DFT results

Formula & Space group & Case & Method & Remark & Result \\
\hline
the gas-phase reaction Ag(C5Me5) → Ag + C5Me5 & - & - & ωB97M(2)//PBE0-D3(BJ) & not checked against measurements & bond dissociation enthalpy at 298 K 117.7 kJ/mol \\
L12 ScIn$_{3}$ & - & r2SCAN lattice parameters and atomic positions & HSE06 & - & mean Fermi velocity 9.68 ×10⁵ m/s \\
amorphous InGaZnO4 with 6.9 OH per nm² & - & reaction [C6H6N]* + HfCl4 → Cl* + [C6H6N]HfCl3 at a full inhibitor layer of aniline (bound by aniline + OH* → C6H6N* + H2O; 4.3 per nm²), less one molecule per cell,, 1.16 nm² cell & r²SCAN+rVV10 & not checked against measurements; one patch of a glass that a learned potential made; the separated products may be too high; the slab has a lower form & reaction energy (from the separated reactants to the separated products) 0.51 eV \\
Si₂Ge≡Si• centre near the interface of SiO$_{2}$ on Si$_{0.5}$Ge$_{0.5}$(001) pseudomorphically strained to Si & - & 0.8 Å deep in Si$_{0.5}$Ge$_{0.5}$, measured from interface 2 & TASK & one site in one model; the same calculation in HSE06 failed its lab check on Si and SiC & transition level above valence band of Si0.5Ge0.5 (0/-1) 0.32 eV \\
β-ZrF4(100) & - & reaction Zr* + 4 F* + PMe3(g) → Zr vacancy + ZrF4(PMe3)(g) at a top Zr atom (originally bonded to 6 F), 1.54 nm² cell & rev-vdW-DF2//r²SCAN+rVV10 & not checked against measurements & overall reaction energy per atom removed 1.77 eV \\
Rh vacancy migration along the Σ3 [1-10](112) symmetric tilt GB of RhAl (CsCl structure) & - & - & r2SCAN & not checked against measurements & segregation energy from the same defect in bulk RhAl (negative if bound) -0.18 eV \\
α-cristobalite SiO2(101) with 4.9 single silanols per nm² & - & etch step (*O)3Si(NH2) + HF(g) → (*O)2SiF(NH2) + *OH (HF breaking the Si-O back bond), 1.63 nm² cell & HSE06-D3(BJ)//r²SCAN+rVV10 & - & theoretical gap of the thin slab with its surface states (before the step) 6.97 eV; highest occupied level of the slab (before the step, relative to vacuum) -8.25 eV; lowest unoccupied level of the slab (before the step, relative to vacuum) -1.28 eV; theoretical gap of the thin slab with its surface states (at the transition state) 6.71 eV; theoretical gap of the thin slab with its surface states (with the products adsorbed) 7.16 eV \\
monoclinic Nb$_{6}$C$_{5}$ & C2/m & r2SCAN-relaxed structure, c < a < b & r²SCAN + Boltzmann transport with a constant mean free path & not checked against measurements & transverse orbital magnetoresistance Δρ/ρ (averaged over three axes, with field times mean free path at 100 T nm) 2.2 %; transverse orbital magnetoresistance Δρ/ρ (averaged over three axes, with field times mean free path at 1000 T nm) 70 %; longitudinal orbital magnetoresistance Δρ/ρ (averaged over three axes, with field times mean free path at 100 T nm) 0.95 %; longitudinal orbital magnetoresistance Δρ/ρ (averaged over three axes, with field times mean free path at 1000 T nm) 20 % \\
diamond cubic Si & Fd-3m & Ga on Si's site next to interstitial Fe, charge +1, spin 2, about Cs symmetry, nucleus: Si with 4 Si at 2.35 to 2.36 Å, 4.8 Å from the atom with the most spin, mean of 2 alike & HSE06 & the isotropic part lacks core polarization & isotropic ²⁹Si hyperfine coupling a -3.60 MHz; axial ²⁹Si hyperfine coupling b (A∥ = a + 2b) -1.31 MHz \\
gas-phase reaction SiHCl3 → SiHCl2 + Cl & - & - & CCSD(T)//PBE0-D3(BJ) & not checked against measurements & reaction enthalpy at 298 K 457.2 kJ/mol \\
amorphous In-Ga-Zn-O (In:Ga:Zn = 4:2:3) & - & Ga atom (bonded to 4 O; 2.52 Å from the defect) at interstitial H (charge -1; as H on metal; nearest metals Zn at 1.7 Å, In at 2.0 Å, Ga at 2.5 Å, Zn at 3.0 Å and In at 3.1 Å) & r2SCAN & such values missed their lab check; a learned potential made the glass; usually not the lowest form at this charge; includes a lasting rearrangement of the glass & quadrupole coupling C_Q of ⁷¹Ga -8.2 MHz; field-gradient asymmetry η 0.80 \\
gas-phase reaction Ti(NMe2)3(OMe) → Ti(NMe2)3 + OMe & - & - & a collision-limit estimate on r²SCAN-D4//PBE0-D3(BJ) & not checked against measurements & log10 of an upper bound on the high-pressure rate constant in s⁻¹ (200 °C) -29.6; log10 of an upper bound on the high-pressure rate constant in s⁻¹ (300 °C) -21.3; log10 of an upper bound on the high-pressure rate constant in s⁻¹ (400 °C) -15.4 \\
gaseous RhI3⁺ & - & doublet, rearranged, cation of: rhodium triiodide & B2GP-PLYP-D3(BJ)//ωB97X-D3(BJ) & a ground state's spin is unsure & electronic energy of the quartet relative to the doublet 0.49 eV \\
reaction Ti(N(CH3)2)2(Cp)* → Ti(N(CH3)2)2* + (Cp)* on N/Ti-terminated TiN(100) & - & - & r²SCAN+rVV10//rev-vdW-DF2 & the same calculation in rev-vdW-DF2 missed its lab check; DFT didn't follow the whole path & activation barrier from the adsorbed reactant 1.19 eV \\
amorphous In-Ga-Zn oxide (In:Ga:Zn = 4:1:1) & - & O atom (bonded to 2 In and 1 Zn; 2.73 Å from the defect) at an O vacancy holding one H (charge +1; as H on metal; the missing O was bonded to 3 In and 1 Zn; nearest metals In at 2.0 Å, In at 2.2 Å, Zn at 2.3 Å, In at 2.4 Å and Zn at 3.2 Å) & r2SCAN & such values missed their lab check; a learned potential made the glass & quadrupole coupling C_Q of ¹⁷O 5.20 MHz; field-gradient asymmetry η 0.46 \\
the gas-phase reaction AsEt3 → AsHEt2 + C2H4 & - & - & ωB97M-V//PBE0-D3(BJ) & not checked against measurements & activation enthalpy at 298 K (one step) 282.4 kJ/mol; Gibbs energy of activation at 298 K and 1 bar (one step) 280 kJ/mol; Gibbs energy of activation at 500 K and 1 bar (one step) 278 kJ/mol; Gibbs energy of activation at 700 K and 1 bar (one step) 276 kJ/mol \\
fcc Rh(100) with surface roughness modeled by 0.5 monolayer of extra Rh atoms at randomly chosen lattice positions & - & arithmetic mean, n = 2 samples, simulation cell 116 Å² in area & LAK + Boltzmann transport & the same calculation in r2SCAN missed its lab check & diffuseness 1 - p of electron scattering (share of drift momentum lost, 0 if specular) 0.887; added resistivity times thickness per surface of a thick film 5.85 μΩ cm nm \\
OH-terminated amorphous HfO$_{2}$ (6.7 OH nm⁻²) & - & reaction O-H* + Hf(MeCp)2Me(OMe) → O-Hf(MeCp)2(OMe)* + CH4 (Hf(MeCp)2Me(OMe) = methoxo(methyl)bis(methylcyclopentadienyl)hafnium) at a full inhibitor layer of butylphosphonic acid (bound by BuPO3H2 + OH* → PC4H10O3* + H2O; 3.3 per nm²), 1.19 nm² periodic slab model & HSE06-D3(BJ)//r²SCAN+rVV10 & not checked against measurements; a spectator ligand has slipped on or left its metal; one patch of a glass that a learned potential made & reaction energy (from the separated reactants to the adsorbed products) 0.30 eV \\
the aqueous cleavage of the Si-O bond of Si(OH)F2-OSi(OH)3 (a cluster model of SiO2) by acid hydrolysis with H3O⁺ & - & 3 further explicit waters, etchant at 1 mol/L, an alternative to the lowest path found, associative path & ωB97M-V/SMD//B3LYP-D4 & this method missed its lab check; probably too high, as the hydronium must stay beside the bond & Gibbs energy barrier at 25 °C (largest rise from the reactants or any minimum reached first) 83.3 kJ/mol \\
In-Ga-O in the amorphous phase (In:Ga at. ratio 1:1) & - & In atom (with a share of the trapped electrons; neighbours O at 2.08, 2.11 and 2.26 Å; nearest metal Ga at 2.65 Å; 3.22 Å from the defect) at interstitial H (charge -1; as a hydroxyl; nearest metals Ga at 2.5 Å, Ga at 2.5 Å, Ga at 2.5 Å, In at 2.5 Å and Ga at 3.1 Å) & r2SCAN & a learned potential made the glass; metals trap two of the electrons, and in HSE06 such forms are almost never as stable as charge +1; includes a lasting rearrangement of the glass & gain of s electrons in the atom's sphere (relative to the same atom without the defect) 0.19 \\
cleavage of the PO(OH)$_{2}$–OH bond in gas-phase H$_{3}$PO$_{4}$ & - & parent molecule: phosphoric acid & PBE0-D3(BJ)//ωB97X-D3(BJ) & not checked against measurements & bond dissociation energy at 0 K 4.98 eV \\
polar orthorhombic (Pca21) ZrO$_{2}$ with Y on 6.25% of the cation sites and Ta on 6.25% of the cation sites & - & ε$_{xx}$ = ε$_{yy}$ = -2% referred to the polar phase's (001) plane, this phase's own lowest-energy orientation, one SQS realization, Zr$_{28}$Y$_{2}$Ta$_{2}$O$_{64}$ & r²SCAN+rVV10 & - & effective coordination number of Y 6.8; mean bond length of Y 2.260 Å; effective coordination number of Zr 6.7; mean bond length of Zr 2.145 Å; effective coordination number of Ta 6.5; mean bond length of Ta 2.044 Å \\
a single Co adatom on Os(0001) & - & - & RPBE & the same calculation in r2SCAN+rVV10 missed its lab check on metal adatoms & adsorption energy from the free atom (negative if bound) -3.844 eV \\
Ge(100)-(2×1), with one H on each dimer atom & - & etch step (*Ge)2(*GeH)GeF + HF(g) + H2O(g) → (*Ge)2GeF2 + *GeH2 + H2O(g) (HF breaking the Ge-Ge dimer bond, with H2O as the proton's relay), 1.28 nm² cell & HSE06-D3(BJ)//r²SCAN+rVV10 & its k-points omit Γ, so the gap may be too wide & theoretical gap of the thin slab with its surface states (before the step) 1.75 eV; highest occupied level of the slab (before the step, relative to vacuum) -5.41 eV; lowest unoccupied level of the slab (before the step, relative to vacuum) -3.66 eV; theoretical gap of the thin slab with its surface states (at the transition state) 1.76 eV; theoretical gap of the thin slab with its surface states (after the step, with any gaseous product gone) 1.83 eV; highest occupied level of the slab (after the step, with any gaseous product gone, relative to vacuum) -5.45 eV \\
hexafluoroacetylacetone (enol) adsorbed on Co(0001), with a full layer of H in fcc hollows & - & molecularly adsorbed at 1.19 per nm² & r²SCAN+rVV10 & - & net Bader charge on the adsorbate -0.06 e; work function change on adsorption 0.03 eV; magnitude of the adsorbate's Hirshfeld spin moment 0.00 μB \\
single Cl adatom on a freestanding 1T-SnSe$_{2}$ monolayer & - & - & HSE06 & one charge is never the lowest in HSE06 (negative U); such values missed their lab check & transition level above valence band (+1/0) 1.09 eV; transition level below conduction band (+1/0) 0.44 eV; transition level relative to the vacuum level (+1/0) -5.49 eV; transition level above valence band (0/-1) 1.02 eV; transition level below conduction band (0/-1) 0.50 eV; transition level relative to the vacuum level (0/-1) -5.56 eV \\
polar orthorhombic ZrO$_{2}$ & - & Li$_{Zr}$ & r2SCAN & this charge state isn't settled & distance from the Li atom to its nearest neighbour, O (charge +2) 1.90 Å; displacement of the Li atom from the lattice site (charge +2) 0.63 Å \\
gaseous tantalum pentaiodide (TaI5) & - & I atom (bonded to Ta; I-Ta 2.65 Å; one of 3 alike), in the isolated-molecule limit & PBEsol ΔSCF on r²SCAN+rVV10 geometries & its lab check passed, but lacked some of these elements & core-level I 3d5/2 binding energy (from the vacuum level, calibrated to one measured line) 626.17 eV; core-level I 3d5/2 binding-energy shift (relative to I bonded to H in gaseous HI) -1.39 eV \\
one Hf atom on free-standing graphene with a trivacancy & - & where it lands & r²SCAN+rVV10 & this method missed its lab check & distance from the sheet's mid-plane 0.31 Å \\
SiO adsorbed on Co/Si-terminated CoSi(100) & - & - & rev-vdW-DF2 & this method missed its lab check on binding energies & harmonic free energy of adsorption at 10 Pa (200 °C) -1.31 eV; harmonic free energy of adsorption at 10 Pa (300 °C) -1.06 eV; harmonic free energy of adsorption at 10 Pa (400 °C) -0.81 eV \\
SnO$_{2}$(110) (rutile, P4_2/mnm, clean surface) & - & etch step CH3F(g) → CH3 (on 1 O) + F (on 1 Sn) (CH3F breaking its C-F bond), lateral cell size: 1.29 nm² & r²SCAN+rVV10 & sensitive to the slab's thickness; charges from the smooth valence density & Bader charge of the reacting Sn atom at the transition state 2.60 e; Bader charge of the reacting O atom at the transition state -1.16 e; Bader charge of the reacting C atom at the transition state -0.01 e; Bader charge of the reacting F atom at the transition state -0.69 e \\
elementary step CH$_{3}$C* + O* → CH$_{2}$C* + OH* on Mo(111) & - & - & RPBE//rev-vdW-DF2 & - & activation barrier from the separately adsorbed reactants 0.86 eV \\